PET-OMat-S+D3(BJ) (machine-learned potential) gives GaIn2Bi2SbSe9 in Cm a highest zone-centre vibration of the computed cell of 207.7 cm⁻¹.

r2SCAN+SOC gives a neutral Zr antisite on the Ta site in Zr-Ta-Ir compound ZrTaIr2 in P4/mmm (32 atoms per supercell) a density of states within about 0.4 eV of the Fermi level of 0.688 states/eV per atom.